First-principles data

| crystal | symmetry | system | theory | remark | O 1s core-level shift relative to the same site in the perfect crystal [eV] | O 1s core-level binding energy shift relative to the average over O sites in the perfect crystal [eV] |
|---|---|---|---|---|---|---|
| InGaZnO4 | P2/m, No. 10 | defect pair of a Si-for-Ga substitution and a N-for-O substitution, Ga and Zn ordered in rows, charge +2, on the O site with 2 Ga at 1.90 Å and 2 Zn at 1.99 to 2.34 Å, atom: O with 1 N at 1.59 Å, 1 Si at 1.82 Å and 1 In at 2.24 Å, 1.6 Å from the defect | PBEsol ΔSCF on r2SCAN geometries | such values missed their lab check | 1.91 | 1.79 |